DFT results

HSE06@PBE predicts that InGaAlSb$_{3}$ (#44) has a calculated E$_{gap}$ of 0.87 eV. HSE06@PBE gives Li4ZrS3O (Cmc21) a calculated E$_{g}$ (direct) of 3.867 eV. MS2 gives W$_{2}$CrO$_{9}$ (#123) (at the lattice parameters of W$_{2}$MoO$_{9}$) a DOS within ~0.4 eV of E$_{F}$ of 0.434 states/eV per atom and a largest local spin magnetic moment μ$_{spin}$ of 1.577 μ_B. DFT (PBE) predicts that ordered Nb$_{0.5}$Ta$_{0.5}$VO$_{4}$ (#6) (under biaxial strain of +0.5% in the (001) plane) has a DOS within ~0.4 eV of E$_{F}$ of 0.397 states/eV per atom, a spin polarization around the Fermi energy of 75.91 %, a largest local spin magnetic moment μ$_{spin}$ of 1.778 μ_B, a strain energy of 0.441 meV/atom and an average in-plane stress (tensile positive) of 1.290 GPa. DFT (PBE) gives PdAg$_{3}$Cu$_{2}$Sn$_{2}$ (#6) (remark: doubtful: it includes the strain energy of another functional's geometry) a heat of formation of 0.00 eV per atom. DFT (PBE) predicts that ordered W$_{0.5}$Mo$_{0.5}$O$_{3}$ (#11) (uniaxial [001] strain of -1.5%) has a distance from oxygen to the furthest atom in its first coordination sphere of 1.912 Å and a mean lateral strain ε$_{lat}$ of 0.389 %. DFT-LDA gives CdIn2Se4 (P-42m) (+1% biaxial strain in the (001) plane, other dimensions held) a conduction-band effective mass of 0.10 m_e. Measurements on unstrained CdIn2Se4 (α, P-42m) find an electron mass of 0.15 m_e (300 K, thermoelectric power). PBE+SOC gives a free-standing 2D crystal of ordered Cd$_{0.5}$Zn$_{0.5}$F$_{2}$ (uniaxial strain ε$_{xx}$ = +3.6%, x ∥ shortest lattice vector) (remark: doubtful) a reciprocal of the direction-averaged inverse hole effective mass of 3.034 m_e. DFT (PBE) predicts that ordered Mg$_{0.75}$Zn$_{0.25}$S$_{0.5}$Se$_{0.5}$ (#139) (uniaxially strained by +2.25% along [100], zero transverse strain) has a mean nearest-neighbor separation of 2.658 Å, a minimum first-shell distance around Se of 2.664 Å and a distance from selenium to the furthest atom in its first coordination sphere of 2.724 Å. SevenNet-l3i5 (machine-learned potential) predicts that ordered In$_{0.5}$Ga$_{0.5}$P (#156) has a heat of formation of -0.29 eV per atom. HSE06 hybrid DFT predicts that ordered Sn$_{0.2}$Ge$_{0.8}$S$_{0.2}$Te$_{0.8}$ (#160) has a calculated E$_{gap}$ of 0.97 eV. HSE06 hybrid DFT predicts that WSe3 (P4/ncc) has a calculated E$_{gap}$ of 0.67 eV. DFT (PBEsol) predicts that cubic AlAs (uniaxial [001] strain of +1.5%) has a calculated E$_{gap}$ of 1.34 eV. Experiment gives unstrained AlAs (F-43m) a band gap of 2.17 eV (298 K). DFT (PBEsol) predicts that W$_{4}$FeNiB$_{4}$ (#12) (under biaxial strain of +1.5% in the (100) plane) has a unit-cell edge length a of 8.349 Å, a lattice parameter b of 3.213 Å, a cell length c of 8.518 Å, a mass per unit volume of 14.32 g cm⁻³, a mean nearest-neighbor separation of 2.098 Å and a minimum first-shell distance around Ni of 2.099 Å. CHGNet 0.3.0 (machine-learned potential) predicts that Cu (Fm-3m) (+1.6% uniaxial strain along [111]) has a strain energy of 1.391 meV/atom and an axial stress under uniaxial loading (tensile positive) of 2.302 GPa. DFT (PBEsol) gives a free-standing 2D crystal of ordered W$_{0.5}$Mo$_{0.5}$Te$_{2}$ an electronic DOS g(E$_{F}$) of 0.189 states/eV per atom.